Task: estimate the r²SCAN result for the (311) surface of ZnRuO4 [Cmmm].
Answer: work function 6.26 eV